First-principles data

We ran r2SCAN ΔSCF on an O atom (of a hydroxyl; neighbours In at 2.25 Å (which has 5 O), In at 2.30 Å (6 O), In at 2.35 Å (6 O); H at 0.996 Å; 1.0 Å from the defect) at interstitial H (charge +1; as a hydroxyl; nearest metals In at 2.6 Å, In at 2.6 Å, In at 2.9 Å, In at 3.0 Å and In at 3.2 Å) in In2O3 (amorphous) (remark: a learned potential made the glass; without the cell's charged background, about 0.2 eV higher per unit of positive charge) and found that its O 1s core-level shift (CLS) from the mean O binding energy in the pristine film is 1.46 eV.

We ran PBEsol + Landauer transport on the H interstitial at the Σ9 (221)[1-10] symmetric tilt GB of NiAl (CsCl structure) (1.35 at/nm² of solute) (remark: the same calculation in r2SCAN missed its lab check on pure metals' clean boundaries; a lower structure may exist; may not be converged) and found that its solute-induced increase in specific grain boundary resistance is 0 fΩ m², its resistance-area product is 1.06 fΩ m², its mean electron reflection probability is 52.9 % and its G/A (Landauer) is 0.5009 ×10¹⁵ S/m².

We ran r²SCAN on the Ge(110)/GeO2 interface structure (interface ID: 1) (remark: one small model of the interface; the same calculation in HSE06 missed its lab check) and found that its height of the Ge valence band maximum above that of amorphous GeO2 is 2.54 eV and its CB offset for electrons in germanium at the barrier of amorphous GeO2, E_C(a-GeO2) − E_C(Ge) is 1.13 eV.

We ran BEEF-vdW on rescaled rev-vdW-DF2 geometries on substitutional Cu at a site 2.1 Å below the Mo(110) surface (remark: the same calculation in rev-vdW-DF2 missed its lab check on pure metals) and found that its ΔE_sub (Cu from Cu(s), Mo to Mo(s)) is 1.13 eV and its energy of segregation from the corresponding site 4.4 Å deep to this site (negative if favorable) is 0.04 eV.

When an ordered monolayer of the phosphonic acid C10H6F17O3P (R-PO(OH)2 → RPO3H* + H*, R = 1H,1H,2H,2H-perfluorodecyl, H* on a surface anion) on clean Cu2O(111) surface (molecules packed at 2.15 per nm², 2 to a cell) is calculated with optB88-vdW on rev-vdW-DF2 geometries (remark: this kind of calculation missed its lab check; such changes were mostly too negative; a non-stoichiometric surface may be more stable; a proton has passed between the heads, so the equation gives their average form; includes a rearrangement of the surface), the vacuum level shift ΔE_vac on coating, excluding band bending is 0.21 eV.

When missing O atom with N added, near the boundary of amorphous Al2O3 on amorphous In3GaZn2O8 (distance from interface 2 into the amorphous Al2O3: 0.4 Å) is calculated with TASK (remark: one site in one model; shallow levels aren't counted; includes a wider rearrangement of the stack), the most stable defect charge state with the Fermi energy at the amorphous In3GaZn2O8 valence-band edge is 4 e and the q at E_F = E_CBM of amorphous In3GaZn2O8 is -1 e.

When As-doped 2H-WSe2 (P63/mmc) with 2.08% of Se sites substituted (6.7×10²⁰ cm⁻³) (bulk layered host at its undoped r2SCAN+rVV10 lattice constants, regularly spaced neutral dopants, without spin-orbit effects) is calculated with HSE06 on r2SCAN+rVV10 geometries (remark: not checked against measurements; the sampled k-points may miss some valleys), the E_V − E_F (undoped host with the same number of holes in jellium) is 0.310 eV.

When the reaction [C5H13O2Si]* + Ru(tmm)(CO)3 → [C5H13O2Si]Ru(tmm)(CO)2* + CO (Ru(tmm)(CO)3 = tricarbonyl(trimethylenemethane)ruthenium) at a full inhibitor layer of trimethoxy(propyl)silane (bound by Si(nPr)(OMe)3 + H* → SiC5H13O2* + CH4O; 2.3 per nm²) on hydroxylated monoclinic ZrO2 (-111) surface with a bridging OH density of 4.5 nm⁻² (surface cell area 1.33 nm², p = 10 Pa) is calculated with transition-state theory on optB88-vdW//r2SCAN+rVV10 (remark: not checked against measurements; from a constrained structure, not a true saddle; the final products' energy is unknown; with estimated vibrations), the log10 of net reaction events per site per second at 150 °C, disregarding competing reactions is -48.4, the log10 of net reaction events per site per second at 250 °C, disregarding competing reactions is -39.3 and the log10 of net reaction events per site per second at 350 °C, disregarding competing reactions is -33.0.